Calculated properties

HSE06 on r2SCAN geometries (VASP) run on GaSb (gallium(III) antimonide) (space group F-43m), substitutional S on the Sb sublattice at an anti-phase boundary on (110), charge +1, relative to its site in the bulk (remark: not checked against measurements) finished: site energy at 1.2 Å from the fault center with 3 Ga and 1 Sb neighbors = 0.364 eV, E_seg (3.2 Å from the fault midplane, coordinated by 4 Ga) = -0.044 eV
PBEsol + Boltzmann transport with a constant relaxation time run on Os3Sn7 (space group Im-3m), r2SCAN structure (remark: the same calculation in r2SCAN missed its lab check on Hall coefficients for a constant mean free path) finished: initial slope dρ_H/dB of the ordinary Hall resistivity at 295 K (negative if electron-like) = 10.0 ×10⁻¹⁰ m³/C
scalar-relativistic r2SCAN run on free pair of neutral carbon and iridium atoms, lowest electronic state found, positive if the Ir end is positive finished: dipole moment at a separation of 0.2 Å = -1.28 D, dipole moment at a separation of 0.25 Å = -1.76 D, dipole moment at a separation of 0.3 Å = -2.30 D, dipole moment at a separation of 0.35 Å = -2.17 D, dipole moment at a separation of 0.4 Å = -1.74 D, dipole moment at a separation of 0.45 Å = -1.51 D
r2SCAN+rVV10 run on unsupported 6-cation-layer Hf0.5Zr0.5O2 (-101) slab cleaved from the monoclinic P21/c phase, Hf and Zr in alternate planes, bare (remark: not checked against measurements; the k-mesh can miss a band edge) finished: mean electron affinity χ of the two faces, referenced to the bulk conduction band minimum = 2.53 eV
r²SCAN run on interstitial N atom at the Σ5 (310)[001] symmetric tilt boundary of fluorite-structured NiSi2, most stable site, one solute atom per 0.92 nm² finished: distance from the N solute to the nearest Si atom = 1.77 Å, distance from the N solute to the nearest Ni atom = 2.02 Å, q_Bader of the N solute = -2.26 e, V_Vor(N solute) = 10.2 Å3
r2SCAN + harmonic transition-state theory run on W (wolfram) (space group Pm-3n), O interstitial migration, under 1 bar of O2, as if the solution stayed dilute and no compound formed (remark: this method missed its lab check on diffusivities; beyond the dilute limit, so only a formal value) finished: base-10 logarithm of the permeability in atoms per meter per second at 100 °C = 5.7
CCSD(T)//ωB97X-D3(BJ) run on gas-phase dissociation SnH(OMe) → SnH + OCH3 (remark: not checked against measurements) finished: energy required to break the bond at T = 0 K = 3.34 eV
HSE06-D3(BJ) on r2SCAN+rVV10 geometries run on a 5-layer stack of BN in Ab Bc Ca Bc Cb stacking, sites lettered from the bottom, anions in capitals (remark: not checked against measurements) finished: dipole potential step (upper vacuum relative to lower vacuum) = 112.8 mV, out-of-plane 2D polarization (positive upward) = 0.999 pC/m
RPBE ΔSCF on r2SCAN+rVV10 geometries run on Ru(0001) slab with H adatoms in threefold fcc sites at full monolayer coverage, Hf atom (bonded to 4 N, and to 2 Ru of the surface) of intact adsorbed Hf(NMe2)4, coverage 0.99 per nm² (remark: its lab check passed, but had no case like this; partly dissociated, with a bond stretched by over 18%; its calibration, in a metal, may not carry over; a bond of the surface opens; less sure for a transition metal in a compound) finished: Hf 4f7/2 core-level binding energy relative to E_F (calibrated against one experimental peak) = 15.34 eV
r²SCAN run on MoS2 (monolayer), recoil ejection of S from the surface, kick 25° from the outward normal at a random open azimuth to the S atom, which has 3 S-Mo bonds to the surface and is outermost, 1.40 nm² cell at 0 K (remark: not checked against measurements) finished: energy to remove a neutral S atom to infinity without relaxation = 6.03 eV
PBE0-D3(BJ) run on gas-phase reaction SiPh(OMe)3 + HF → SiPhF(OMe)2 + MeOH (remark: not checked against measurements; the barrier from the reactants' complex may be much higher) finished: enthalpy of activation at 298 K (one step, relative to separated reactants) = 46.7 kJ/mol, entropy of the transition state relative to the separated reactants at 298 K and 1 bar, single step = -167 J/(mol K)
B3LYP-D4/C-PCM run on the first transition state in the aqueous cleavage of the Si-Ge bond of SiH2F-GeH3 (a cluster model of SiGe) by water, 3 further explicit waters, in pure water, associative path; at this point: Si-O forms and 2 H transfers finished: silicon–germanium separation along the bond to the leaving group = 2.408 Å, imaginary-mode frequency ν_i (magnitude) = 322 cm^-1, Si···O distance for the bond being formed = 1.882 Å, angle between the incoming and leaving groups at the reaction center = 89 degrees
ωB97M-V//PBE0-D3(BJ) run on the gas-phase reaction Ge(OiPr)4 + H2S → Ge(OiPr)3(SH) + iPrOH (remark: not checked against measurements; the barrier from the reactants' complex may be much higher) finished: enthalpy of activation at 298 K (one step, relative to separated reactants) = 70.8 kJ/mol, one-step free-energy barrier at T = 298 K and p = 1 bar, measured from the isolated reactants = 119 kJ/mol, one-step free-energy barrier at T = 500 K and p = 1 bar, measured from the isolated reactants = 152 kJ/mol, one-step free-energy barrier at T = 700 K and p = 1 bar, measured from the isolated reactants = 184 kJ/mol
r2SCAN+rVV10//rev-vdW-DF2 run on reaction Al(CH3CH(CH2)CH3)3* → Al(CH3CH(CH2)CH3)2* + CH3CH(CH2)CH3* on Al-terminated Al3Ti(110) (remark: this method puts whole depositions too far uphill) finished: energy of reaction with all species adsorbed separately = -0.34 eV
harmonic transition-state theory on RPBE//rev-vdW-DF2 run on reaction Mo(CH2CHCH2)Cp(CO)2* → Mo(cyclo[CCHCHCHCH])(CH2CHCH2)(CO)2* + H* on Mo(110) precovered with 2.9 CH2CHCH2 per nm², 1.75 nm² cell (remark: the layer rearranges into a higher form than its reference, and a lower one may exist; the search may have missed a lower arrangement of the layer; may be too fast, as any rise to the separated fragments isn't counted) finished: log10 of the reactive sticking coefficient at 300 °C, neglecting site blocking by the layer = -26.1
PBE0-D3(BJ)/SMD//B3LYP-D4 run on the aqueous reaction HF + GeH2(OH)(SiH3) → H2 + GeHF(OH)(SiH3), undissociated molecules at 1 mol/L in pure water, no explicit solvent (remark: checked against only a few measurements; the continuum hydrates HF too weakly) finished: Gibbs free energy of reaction at 25 °C = -43.9 kJ/mol
PBE0-D3(BJ)//ωB97X-D3(BJ) run on gas-phase dissociative ionization e⁻ + GeEt3Cl → GeEt3⁺ + Cl + 2 e⁻ (remark: not checked against measurements) finished: 0 K thermochemical threshold energy = 10.51 eV
LAK on r2SCAN geometries run on amorphous In-Ga-Zn-O (In:Ga:Zn = 3:1:2), O atom (bonded to 2 In and 1 Ga at 1.85 to 2.07 Å), defect-free, quenched sample 1 (remark: such values missed their lab check; a learned potential made the glass) finished: nuclear quadrupole coupling constant C_Q of ¹⁷O = 2.87 MHz
ωB97M-V//ωB97X-D3(BJ) run on gas-phase dissociation Me2CO → CH3C(O)CH2 + H, parent molecule: acetone (remark: not checked against measurements) finished: energy required to break the bond at T = 0 K = 4.08 eV
transition-state theory on HSE06-D3(BJ)//r2SCAN+rVV10 run on OH-terminated a-MoO3 (4.1 OH/nm²) as a model for molybdenum native oxide, H2 adsorbed, 1.46 nm² cell, gas at 10 Pa (remark: not checked against measurements; one patch of a glass that a learned potential made) finished: log10 of the equilibrium site occupancy (fraction of sites) by the intact molecule at 250 °C, neglecting reactions = -7.5
ωB97M-V//ωB97X-D3(BJ) run on the gas-phase ion-pair formation e⁻ + Ni(CO)2 → Ni(CO)⁻ + CO⁺ + e⁻ (remark: not checked against measurements; unsure, as CCSD(T) disagrees) finished: 0 K thermochemical threshold energy = 15.53 eV
r²SCAN run on Ag (metallic silver) (space group Fm-3m), (111) cleavage through a layer of substitutional Ge on Ag sites, 3.42 Ge per nm² or 1 per 4 primitive cells of the plane, neutral cell, cut between atomic planes 2.37 Å apart (remark: not checked against measurements) finished: relaxed work of separation W_sep (both surfaces combined) = 1.669 J/m^2
r2SCAN+rVV10 run on wurtzite AlN with 8.33% Ca and 8.33% Si on the cation sublattice, (0001) film at +2% biaxial strain, one quasi-random Al40Ca4Si4N48 cell, lowest unconstrained path found for polarization reversal in 48 formula units finished: volume per cation site (TS) = 22.23 Å3, c/a (TS) = 1.561, calculated band-gap energy (at the transition state) = 3.26 eV
DD-PBE0 on HSE06 geometries run on Si (elemental silicon), H_{i} center, charge 0, spin 1/2, about D3d symmetry, nucleus: H with 2 Si at 1.62 Å, part of the defect, 1.62 Å from the atom with the most spin (remark: this charge is never the stable one; probably depends on the cell's size) finished: isotropic ¹H HFCC a_iso = -30.8 MHz, T(¹H) (A∥ = A_iso + 2T) = 9.20 MHz, N↑ − N↓ in the atom's Voronoi cell = 0.059 electrons
HISS run on near-interface N dangling bond back-bonded to two Si for Si2N2O on Si(001), 4.6 Å into the amorphous Si2N2O from interface 1, total charge 0, reaction: N-H + H′2 → N-H′ + HH′ (remark: one path at one site in one model; not checked against measurements) finished: ΔE‡ (forward) = 1.90 eV, E_TS − E_FS = 1.90 eV, reaction energy = 0.00 eV
r2SCAN on HSE06 geometries run on sinoite (disilicon dinitride oxide), F_{O}–V_{Si} center, charge -2, spin 1/2, about C1 symmetry, nucleus: N with 2 Si at 1.62 Å, 3.11 Å from the atom with the most spin (remark: the sign means little, as η is near 1) finished: ¹⁴N NQCC = -0.95 MHz
LDA run on wurtzite AlN with B on 4.17% of the cation sites, (0001) film at +1% biaxial strain, one quasi-random Al46B2N48 cell, uniform polarization reversal through the layered hexagonal structure (remark: the same calculation in r2SCAN+rVV10 missed its lab check; real films switch at far lower fields) finished: E_c (intrinsic, max. path slope, forward) = 32.6 MV/cm, intrinsic coercive field from the maximum slope of the switching path, backward = 32.5 MV/cm
LC-ωPBE-D3(BJ)/SMD//B3LYP-D4 run on aqueous In-Sb scission with HBr as the etching species (In(OH)2(H2O)-SbH2 cluster for InSb), 3 further explicit waters, etchant at 1 mol/L, its parts already together, direct path with no adduct (remark: this method missed its lab check; a lower path may exist; the metal has fewer neighbors than in many solids, so may react far more easily than its film; the metal may hold too few waters; ωB97M-V's barriers on metals are below measured ones) finished: ΔG‡ at 25 °C (maximum rise in G from the reactants or any prior on- or off-path minimum) = 134.3 kJ/mol, log10 of the reaction rate per bond in 1/s from the Eyring equation at 25 °C with the preassociated etchant complex at 1 M = -10.7
LDA run on P21/c monoclinic phase of HfO2 with La dopants on 3.12% of cation sites and Nb co-dopants on 3.12%, stress-free, one quasi-random Hf30LaNbO64 cell (remark: not checked against measurements) finished: shortest edge length of the pseudo-cubic unit cell = 5.065 Å, second-longest pseudocubic lattice parameter = 5.157 Å, longest edge of the pseudocubic cell = 5.218 Å
HSE06 run on monoclinic zirconium(IV) oxide (space group P21/c), B_{Zr} center, with the pure elements as reservoirs (remark: a hybrid suits this metal reservoir poorly; not checked against measurements) finished: ΔH_f (E_F = E_VBM + E_g/2) = 5.42 eV, stable charge state q at midgap E_F = -1 e, formation energy in the -1 charge state with the Fermi level at the valence band maximum = 8.06 eV
HISS run on α-quartz silicon(IV) oxide (space group P3221), Pd_{Si} center, net spin 2 μB at charge 0 and 1 μB at charge -1, in a metastable form at charge 0 (remark: a lower state was found; this method missed its lab check) finished: acceptor ionization energy (0/-) = 3.06 eV, transition level ε(0/-) measured down from the CBM = 5.91 eV
r2SCAN+rVV10 run on antipolar orthorhombic (Pbca) Hf0.5Zr0.5O2 with Y on 6.25% of the cation sites and compensating vacancies on 1.56% of the O sites, clamped to the polar phase's (111) plane at -3% biaxial strain, in its own lowest orientation, one quasi-random Hf15Zr15Y2O63 cell (remark: not checked against measurements) finished: shortest edge length of the pseudo-cubic unit cell = 4.976 Å, second-longest pseudocubic lattice parameter = 5.040 Å, longest edge of the pseudocubic cell = 5.194 Å